[r2SCAN+rVV10] freestanding (101)-oriented HfO2 thin film 8 cation layers thick, cut from the ferroelectric orthorhombic Pca2_1 phase, polar axis c, with 1 × (O replaced by N on the positive face and O replaced by F on the negative face) per 36 Å² cell (remark: not checked against measurements): spacing between cation layers 1 and 2 (counted from the polarization's positive face) = 1.686 Å, spacing between cation layers 2 and 3 (counted from the polarization's positive face) = 1.811 Å, spacing between cation layers 3 and 4 (counted from the polarization's positive face) = 1.840 Å, spacing between cation layers 4 and 5 (counted from the polarization's positive face) = 1.820 Å, spacing between cation layers 5 and 6 (counted from the polarization's positive face) = 1.782 Å, spacing between cation layers 6 and 7 (counted from the polarization's positive face) = 1.918 Å
[r2SCAN+rVV10] a free-standing (100) film of 6 cation layers cut from polar orthorhombic (Pca21) Hf0.5Zr0.5O2, polar axis c, Hf and Zr in alternate planes, bare (remark: not checked against measurements): spacing between cation layers 1 and 2 (counted from the polarization's positive face) = 2.652 Å, spacing between cation layers 2 and 3 (counted from the polarization's positive face) = 2.646 Å, spacing between cation layers 3 and 4 (counted from the polarization's positive face) = 2.638 Å, spacing between cation layers 4 and 5 (counted from the polarization's positive face) = 2.646 Å, spacing between cation layers 5 and 6 (counted from the polarization's positive face) = 2.663 Å
[r2SCAN+rVV10] freestanding (101)-oriented ZrO2 thin film 8 cation layers thick, cut from the ferroelectric orthorhombic Pca2_1 phase, polar axis c, with 1 × (NH2⁻ added on the positive face and H⁺ added on the negative face) per 37 Å² cell (remark: not checked against measurements): spacing between cation layers 1 and 2 (counted from the polarization's positive face) = 1.666 Å, spacing between cation layers 2 and 3 (counted from the polarization's positive face) = 1.866 Å, spacing between cation layers 3 and 4 (counted from the polarization's positive face) = 1.834 Å, spacing between cation layers 4 and 5 (counted from the polarization's positive face) = 1.836 Å, spacing between cation layers 5 and 6 (counted from the polarization's positive face) = 1.799 Å, spacing between cation layers 6 and 7 (counted from the polarization's positive face) = 1.926 Å